First-principles data

According to r2SCAN meta-GGA, M-yttrium tantalate has an electronic permittivity of 4.29, an ionic permittivity of 14.4, a refractive index of 2.07, a birefringence of 0.119, a reflectance below the gap of 0.122 and an electronic polarisability of 9.19 Å³ per formula unit. At the r2SCAN+rVV10 level, CuGa2AsTe2 (I-4m2) (at 600 K) shows a frequency below which heat is carried in 100 nm grains (50%) of 56 cm-1 and a frequency below which heat is carried in 100 nm grains (90%) of 111 cm-1. According to r2SCAN meta-GGA, calcium nitride chloride (R-3m) (at 300 K) has a median speed (heat carriers along the best direction) of 2.4 km/s and a median lifetime (heat carriers along the best direction) of 3.9 ps. At the r2SCAN and r2SCAN+rVV10 level, ZrP2Se6 (R3) shows a largest Pockels coefficient of 2.49 pm/V, a largest n3r of 60.7 pm/V and a largest n3r over the permittivity along the field of 4.90 pm/V.